DFT results

r²SCAN predicts that Mg3Hf2TaN6 (space group C2/m) has an average Mg Bader charge of 1.73 e, an average Hf Bader charge of 2.31 e, an average Ta Bader charge of 2.36 e and an average N Bader charge of -2.03 e. r²SCAN gives 237Np Mössbauer spectroscopy of Ag3NpSe4 (silver neptunium selenide) (space group C2/m) a Np isomer shift relative to NpAl2 of 2 mm/s.